{"formula": "ZnAl5", "sg": "P4/mmm", "xc": "DFT-r2SCAN", "mean net atomic charge of Zn from Bader analysis [e]": -0.52, "mean net atomic charge of Al from Bader analysis [e]": 0.10}
{"formula": "Ba2CrCl6", "sg": "#14", "xc": "r2SCAN+U+rVV10", "mean net atomic charge of Ba from Bader analysis [e]": 1.62, "mean net atomic charge of Cr from Bader analysis [e]": 1.37, "mean net atomic charge of Cl from Bader analysis [e]": -0.77}
{"formula": "Ba3Pd7Ag2", "sg": "#166", "xc": "DFT-r2SCAN", "mean net atomic charge of Ba from Bader analysis [e]": 1.23, "mean net atomic charge of Pd from Bader analysis [e]": -0.50, "mean net atomic charge of Ag from Bader analysis [e]": -0.10}
{"formula": "C12H12EuNaO12", "sg": "#20", "xc": "r2SCAN+rVV10", "mean net atomic charge of Na from Bader analysis [e]": 0.91, "mean net atomic charge of Eu from Bader analysis [e]": 2.21, "mean net atomic charge of H from Bader analysis [e]": 0.36, "mean net atomic charge of C from Bader analysis [e]": 0.64, "mean net atomic charge of O from Bader analysis [e]": -1.26}
{"formula": "Na2HP3O9", "sg": "#2", "xc": "DFT-r2SCAN", "mean net atomic charge of Na from Bader analysis [e]": 0.90, "mean net atomic charge of H from Bader analysis [e]": 0.69, "mean net atomic charge of P from Bader analysis [e]": 3.86, "mean net atomic charge of O from Bader analysis [e]": -1.56}
{"formula": "CaZnSi3O8", "sg": "#2", "xc": "DFT-r2SCAN", "mean net atomic charge of Ca from Bader analysis [e]": 1.67, "mean net atomic charge of Zn from Bader analysis [e]": 1.36, "mean net atomic charge of Si from Bader analysis [e]": 3.34, "mean net atomic charge of O from Bader analysis [e]": -1.63}
{"formula": "La2MnRu2", "sg": "#71", "xc": "DFT-r2SCAN", "mean net atomic charge of La from Bader analysis [e]": 1.21, "mean net atomic charge of Mn from Bader analysis [e]": 0.26, "mean net atomic charge of Ru from Bader analysis [e]": -1.34}
{"formula": "KCuZrSe3", "sg": "#63", "xc": "DFT-r2SCAN", "mean net atomic charge of K from Bader analysis [e]": 0.83, "mean net atomic charge of Cu from Bader analysis [e]": 0.33, "mean net atomic charge of Zr from Bader analysis [e]": 2.04, "mean net atomic charge of Se from Bader analysis [e]": -1.07}